[DFT-r2SCAN] CuBe2 (Fd-3m): reflectance (450 nm) = 44 %, reflectance (550 nm) = 44 %, reflectance (633 nm) = 51 %, reflectance (650 nm) = 53 %